DFT results

At the r2SCAN+rVV10 level, a gain peak (mostly the O-H stretch of hydrogen-bonded OH bonded to Si) in the infrared difference spectrum (after less before, reacting groups only, field normal to the surface, 20 cm-1 line width) of the step O-Ru(EtCp)* + N2H4 → O-Ru(NHNH2)* + EtCpH (earlier: Ru(EtCp)(dmpd) binds at O-H and loses dmpd as Hdmpd; dmpd = 2,4-dimethylpentadienyl) on alpha-cristobalite SiO2 (101) surface carrying 4.9 × 10¹⁴ single silanols/cm² (1.6 nm² cell) (remark: not checked against measurements; the product may have lower forms) shows an increase in I_IR per cell, reported as one line of the same peak amplitude of 550 km/mol.
At the r2SCAN+rVV10 level, a gain peak (mostly the symmetric C-H stretch of CH3 bonded to O) in the infrared difference spectrum (after less before, reacting groups only, field normal to the surface, 20 cm-1 line width) of the step Si-H* + Hf(MeCp)2Me(OMe) → Si-Hf(MeCp)2(OMe)* + CH4 on Si(100)-(2×1), with one H on each dimer atom (1.2 nm² cell) (remark: not checked against measurements; the product may have lower forms) shows an increase in I_IR per cell, reported as one line of the same peak amplitude of 11 km/mol.